First-principles data

Task: estimate the LDA result for trigonal Sr₂TeCl₂ [P3̄m1, No. 164].
Answer: second-order elastic constant C33 63.23 GPa, second-order elastic constant C44 28.52 GPa, ν (Hill average) 0.316, longitudinal wave velocity of the polycrystalline aggregate 4.105 km/s, shear sound speed (polycrystalline) 2.128 km/s and Debye temperature from elastic constants 229.7 K

Task: estimate the PBEsol result for monoclinic BaZnH₂O₂At₂ [Cm, No. 8].
Answer: electron effective mass 0.27 m_e

Q: What does r2SCAN give for zinc-blende GaSb [F-43m] (+2.4% biaxial strain in the (111) plane)?
A: The cell parameter a is 6.210 Å, the crystallographic density D_x is 5.315 g/cm^3, the average nearest-neighbour interatomic distance is 2.660 Å, the d_min(Sb–first shell) is 2.660 Å, the first-shell Sb bond distance (max.) is 2.699 Å and the strain perpendicular to the (111) plane is -1.021 %.
Measurements on unstrained GaSb (F-43m) find a density of 5.6137 g/cm³ (single crystal, 298 K). Measurements on unstrained GaSb (zincblende, F-43m) find a = 6.13 Å.

Task: estimate the rVV10 result for Hf2PtS4Se2 [P3m1].
Answer: V/N 22.7 A^3/atom